Simulation summary

Crystal	Symmetry	Case	Functional	Calculated Eg^dir [eV]
(100) ordered Mg₀.₅Zn₀.₅F₂ surface	P4̄2₁m	7.1 Å slab	HSE06@PBE	6.934
(010) Ga₂GeSiO₇ surface	Cm	4.1 Å slab	DFT-PBE	1.810
(112̄0) InGaAlAs₃ surface	P3m1	4.1 Å slab	DFT-PBEsol	1.801
BiSbSTe₂	R3m	two-dimensional crystal, thickness 1 layer	DFT-HSE06	1.302